First-principles data

r2SCAN meta-GGA predicts that monoclinic CuCd2GaTe3S (space group Cm) has an orientationally averaged effective hole mass (harmonic average) of 0.265 m_0 and an energy relative to the composition-weighted average of CuCd2GaTe4 and CuCd2GaS4 in their I-42m forms of 22.65 meV/atom.
SG4 gives a (10-10) thin film of MgAl2B6 (~14 Å thick ({11-20} of the parent hexagonal lattice), outermost Al replaced by Ga) a density of electronic states g(E) within roughly 0.2 eV on either side of the Fermi level of 0.176 states/eV per atom.
DFT-LDA predicts that the (010) face of orthorhombic magnesium ditelluride (MgTe2) (space group Pnnm) (17.6 Å thick layer) has a conduction band minimum below the vacuum level of 4.37 eV.
DFT (PBEsol) predicts that the Hf_{Zr} defect in tetragonal ZrNi4P2 (space group P4_2/mnm) (substitution level 1/4) has a substitution energy E_sub of 0.32 eV.
r2SCAN+SOC gives the V_{Zn}[0] defect (4-fold site) in tetragonal Sr2Au4AgZn3 (space group P-4m2) (relative to the pure elements, supercell of 30 atoms) (remark: doubtful: it includes the strain energy of another functional's geometry) a formation enthalpy of 0.79 eV.
HISS+SOC predicts that the (110) surface of VRuRhZn (space group F-43m) (8.4 Å film) has a density of electronic states g(E) within roughly 0.2 eV on either side of the Fermi level of 0.320 states/eV per atom.
r2SCAN meta-GGA gives Y3PdZn2 (space group P4/mmm) a density of electronic states g(E) within roughly 0.2 eV on either side of the Fermi level of 0.627 states/eV per atom.
SevenNet-l3i5 (machine-learned potential) gives the V_{N}[0] defect (next to 5 Ta) in trigonal Ta5MoN6 (space group P31m) (relative to the pure elements, supercell of 36 atoms) a formation enthalpy of 3.44 eV.
r2SCAN meta-GGA predicts that triclinic Au2SiSb5Se6 (space group P1) (pair in the close arrangement) (remark: doubtful: it includes the strain energy of another functional's geometry) has a defect–defect interaction energy (negative if attractive) of -0.054 eV.
PET-OMat-S (machine-learned potential) gives Ca2RhPd3Ge4 (space group P-4m2) a Voigt–Reuss–Hill shear modulus of 26.37 GPa, a polycrystalline Young's modulus (Hill) of 72.16 GPa, a second-order elastic constant C11 of 114.6 GPa, a second-order elastic constant C12 of 64.01 GPa, a second-order elastic constant C13 of 87.95 GPa and a second-order elastic constant C33 of 133.2 GPa.
DFT (PBEsol) gives the N_{i}[0] defect in trigonal Ca2MgCu2 (space group P-3m1) (relative to the pure elements, supercell of 30 atoms) (remark: doubtful) a formation enthalpy of -1.57 eV.
SevenNet-l3i5 (machine-learned potential) predicts that the orthorhombic Cd3S2Se(010) surface (space group Fdd2) (12.5 Å thick layer) has a specific surface energy of 0.30 J m⁻².
DFT (PBEsol) gives I substituting for Br in RhTe6Br3 (space group R-3c) (1 in 12) (remark: doubtful: it includes the strain energy of another functional's geometry) a substitution energy E_sub of 0.29 eV.
v2-sregTM predicts that tetragonal PtCu2Al (space group I-4m2) has a density of electronic states g(E) within roughly 0.2 eV on either side of the Fermi level of 0.338 states/eV per atom and an avg. Fermi velocity v_F of 7.914 10⁵ m/s.
DFT-LDA gives the P_{Ge} defect (site 3 of 7) in monoclinic Ge7C (space group Pm) (substitution level 1/28) a density of electronic states g(E) within roughly 0.4 eV on either side of the Fermi level of 0.150 states/eV per atom.
r2SCAN meta-GGA gives the rhombohedral Fe3AlGe(10-11) surface (space group R-3m) (16.8 Å thick layer) a density of electronic states g(E) within roughly 0.2 eV on either side of the Fermi level of 0.483 states/eV per atom, a spin polarization near the Fermi level of -15.91 % and a highest spin moment of any atom of 2.738 μ_B.
TM predicts that trigonal TaWN (space group P3m1) has a density of electronic states g(E) within roughly 0.2 eV on either side of the Fermi level of 0.602 states/eV per atom and an avg. Fermi velocity v_F of 6.009 10⁵ m/s.
HSE06 hybrid DFT gives the (10-11) surface of SrAg2Te2 (space group P-3m1) (3.5 Å film) a conduction band minimum below the vacuum level of 2.85 eV.
HSE06 hybrid DFT predicts that the Mo_{Ta} defect in rhombohedral Ta2V3Ni (space group R-3m) (substitution level 1/8) has a density of electronic states g(E) within roughly 0.4 eV on either side of the Fermi level of 0.790 states/eV per atom.
DFT (PBEsol) gives Th2Pd2In (space group P4/mbm) a mean atomic volume of 23.2 Å³ per atom.
r2SCAN meta-GGA gives the V_{O}[0] defect (site 1 of 6) in monoclinic ordered Mg0.5Zn0.5O (space group Cm) (periodic cell with 36 atoms) a mean outward relaxation of the nearest neighbours around the defect of -0.046 Å and a max. displacement of host atoms of 0.312 Å.
r2SCAN meta-GGA predicts that the hexagonal CoPt5(10-10) surface (space group P-62m) (4.1 Å thick layer) has a theoretical energy band gap of 0.00 eV.
r2SCAN meta-GGA predicts that the rhombohedral Sr2PtAl(11-20) surface (space group R3m) (4.3 Å thick layer) has an average nearest-neighbor distance of 2.711 Å, a height difference between the highest and lowest nuclei in the film of 3.084 Å and a closest atom–atom distance of 2.431 Å.
vdW-DF3-opt2 gives the cubic Sc2PdAg(110) surface (space group Fm-3m) (7.0 Å thick layer) a density of electronic states g(E) within roughly 0.2 eV on either side of the Fermi level of 0.941 states/eV per atom.
PET-OMat-S (machine-learned potential) gives orthorhombic RhAg5Au3 (space group Imm2) a Voigt–Reuss–Hill shear modulus of 29.05 GPa, a polycrystalline Young's modulus (Hill) of 80.26 GPa, a frequency of the highest optical mode at Γ in the computed cell of 150.9 cm⁻¹, an energy relative to the composition-weighted average of RhAu8 and RhAg8 in their I4/mmm forms of -42.05 meV/atom, a ν_VRH of 0.382 and a longitudinal sound velocity v_l (polycrystalline) of 3.404 km s⁻¹.
vdW-DF-C09 predicts that an ultrathin sheet of monoclinic CaOCl (space group C2/m) (1L) has an energy of cleavage of 0.34 J m⁻².
DFT-LDA predicts that the V_{Ga}[0] defect (site 5 of 6) in monoclinic Ga6P3As2Sb (space group Cm) (relative to the pure elements, supercell of 36 atoms) (remark: doubtful: it includes the strain energy of another functional's geometry) has a formation enthalpy of 2.93 eV.
DFT (PBEsol) gives hexagonal Ca2Cu2PAs (space group P-6m2) (remark: without LO-TO splitting) a highest Γ-point phonon frequency of 279 cm⁻¹.
DFT (PBEsol) predicts that tetragonal TiNbSb (space group I4mm) has a minimum optical phonon frequency ω_min at the Γ point (imaginary modes negative) of 174.4 cm⁻¹.
HSEsol predicts that the hexagonal Zr3Mn3Ge2Si(10-10) surface (space group P-62m) (5.7 Å thick layer) (remark: doubtful) has a work function Φ of 3.49 eV.
optB88-vdW gives Ga substituting for Tl in AuTlS2 (space group P4/mbm) (1 in 8) (remark: doubtful: it includes the strain energy of another functional's geometry) a substitution energy E_sub of 0.51 eV.
DFT (PBEsol) predicts that monoclinic Au6Ag2Zn3 (space group C2/m) has an enthalpy of formation of -0.14 eV atom⁻¹.